Calculations on the (0001) surface of SrCaCu2As2 (space group P-3m1) (ending in half a plane of Ca over CuAs, from the bulk band edges) with HSE06 (remark: The ionisation energy lies outside the usual range, so it may be wrong) yield a CBM depth below vacuum of 0.82 eV. Calculations on La4Cu3MoO12(001) surface (space group P21/m) (O-terminated, with La2MoO5 beneath, from the bulk band edges) with r2SCAN yield a CBM depth below vacuum of 4.48 eV. With r2SCAN, we obtain for the (001) surface of SrRuO3 (space group P21/m) (ending in O over Sr, from the bulk band edges) a CBM depth below vacuum of 3.96 eV. Calculations on Ag2ZnZr2F14(100) surface (space group C2/m) (AgF3-terminated, with Zr beneath, from the bulk band edges) with HSE06 yield a CBM depth below vacuum of 6.43 eV. Calculations on the (010) surface of Zn2InTaN4 (space group Pmn21) (ending in Zn2N2 over InTaN, from the bulk band edges) with r2SCAN yield a CBM depth below vacuum of 3.75 eV. Calculations on Cu2InAlSe4(101) surface (space group I-4) (Cu-terminated, with Se and Cu beneath, from the bulk band edges) with HSE06 yield a CBM depth below vacuum of 4.26 eV. With r2SCAN, we obtain for Sn2IF3(172) surface (space group Cmcm) (Sn2IF3-terminated, with Sn2IF3 beneath, from the bulk band edges) a CBM depth below vacuum of 2.88 eV. With r2SCAN, we obtain for Ag6BiF12(010) surface (space group P-1) (terminated by half a plane of F, with Ag, half a plane of F and Ag beneath, from the bulk band edges) a CBM depth below vacuum of 6.41 eV. Calculations on AlGeTe3(10-13) surface (space group P-31m) (Te-terminated, with Te, half a plane of Ge, Te, Al, Te and Te beneath, from the bulk band edges) with HSE06 yield a CBM depth below vacuum of 4.07 eV. With r2SCAN, we obtain for Ba2SrIrO6(20-1) surface (space group C2/m) (terminated by half a plane of Sr, with BaO2 beneath, from the bulk band edges) a CBM depth below vacuum of 1.74 eV. With r2SCAN+U, we obtain for MgZnCoF6(10-10) surface (space group P-31c) (terminated by ZnF2 (out of ZnCoF4), with CoF2 (out of ZnCoF4) and Mg2F4 beneath, from the bulk band edges) a CBM depth below vacuum of 2.68 eV. Calculations on BeGeSb2(101) surface (space group I-42d) (terminated by half a plane of Sb, with Be beneath, from the bulk band edges) with r2SCAN+rVV10 yield a CBM depth below vacuum of 4.15 eV.